compound & space group & system & functional & remark & result \\
\hline
Ni(acac)2 adsorbed on Si-terminated NiSi2(111) & - & acac: acetylacetonate & rev-vdW-DF2 & - & shortest bond from adsorbate Ni to surface Si 2.32 Å; shortest bond from adsorbate Ni to surface Ni 2.55 Å; shortest bond from adsorbate C to surface Si 2.07 Å; shortest bond from adsorbate O to surface Si 1.77 Å; longest C-C bond length within the adsorbate 1.51 Å; longest Ni-O bond length within the adsorbate 2.19 Å \\
amorphous mixed oxide of indium, gallium and zinc in the atomic proportions 10:1:1 & - & O atom (bonded to 3 In; 2.63 Å from the defect) at an O vacancy holding one H (charge +1; as H on metal; the missing O was bonded to 4 In; nearest metals In at 2.2 Å, In at 2.2 Å, In at 2.5 Å, In at 3.1 Å and Zn at 3.4 Å) & r²SCAN & such values missed their lab check; a learned potential made the glass & quadrupole coupling C_Q of ¹⁷O 4.41 MHz; field-gradient asymmetry η 0.30 \\
zinc-blende AlP & F-43m & Si on P's site, charge -1 & r²SCAN & - & on-site force constant of Si (in any direction) 13.4 eV/Å² \\
gas-phase DI channel e⁻ + RhCl2Br → 2e⁻ + RhCl2⁺ + Br & - & - & B2GP-PLYP-D3(BJ)//ωB97X-D3(BJ) & not checked against measurements; a ground state's spin is unsure & thermochemical threshold energy at 0 K 11.79 eV \\